compound  symmetry  system  method  atomic shift from the bulk-truncated position perpendicular to the vicinal plane (positive toward the vacuum) [Å]  mean bond strain with respect to the bulk crystal [%]
NiAl  Pm3̄m  ledge along [010] on the (100) surface terminated by the Al layer, (301) vicinal, 8.6 Å terraces, step height 1 layer, no reconstruction, 2nd-lowest-energy edge termination (PBEsol, midpoint μ), min. CN = 6 at Al, Al excess 0.5 atoms/period vs bulk + terraces, reported site: Al with CN = 12 (r_cut = 2.98 Å)  GGA-PBEsol  -0.14  -1.6